Simulation summary

- Zr$_2$Ir$_3$In$_2$ [R$\bar{3}$m]: SevenNet-l3i5 (machine-learned potential) (remark: without LO-TO splitting) ω$_{max}$(Γ) 183 1/cm
- damiaoite (PtIn$_2$): r²SCAN lattice parameter a 6.402 angstrom, mass density 10.75 g/cm^3, average nearest-neighbor distance 2.772 angstrom, average distance d$_{avg}$ from In to the 4 nearest atoms 2.772 angstrom; vs observed: a = 6.366 Å (cubic), density = 10.94 g/cm³ (damiaoite, given as specific gravity)
- Li2BaTiO4 [I-42m], +0.75% uniaxial strain along [001]: r²SCAN lattice parameter a 5.430 angstrom, unit cell dimension c 7.239 angstrom, mass density 4.094 g/cm^3, average nearest-neighbor distance 1.994 angstrom, shortest O–X distance (X in the first shell) 1.827 angstrom, longest center-to-vertex distance in the O coordination polyhedron 1.827 angstrom
- ordered Mg$_{0.5}$Zn$_{0.5}$O [R$\bar{3}$m]: r²SCAN directionally averaged lattice thermal conductivity κ$_L$ at room temperature 12.38 W/m-K, lattice thermal conductivity perpendicular to the c axis at room temperature 13.25 W/m-K, lattice thermal conductivity in the c direction at room temperature 10.63 W/m-K, isotropic average of the lattice thermal conductivity tensor at room temperature in the absence of isotopic disorder 12.74 W/m-K